Task: estimate the r2SCAN+D4 result for orthorhombic As4Se3 (Pnma).
Answer: magnetization M 0.00 μB/atom

Task: estimate the r2SCAN+rVV10 result for monoclinic ZnCu2SiTe2S2 (C2).
Answer: magnetization M 0.00 μB/atom

Task: estimate the DFT-r2SCAN result for monoclinic Al3ZnSr2 (Cm).
Answer: magnetization M 0.00 μB/atom

Task: estimate the rev-vdW-DF2 result for hexagonal CaAs (P-62m).
Answer: magnetization M 0.00 μB/atom